Computed values

compound  space group  functional  mean Y Bader volume [Å3]  mean Ir Bader volume [Å3]  mean Ga Bader volume [Å3]
monoclinic Y2Ir2Ga  C2/c  r²SCAN  15.4  26.4  17.8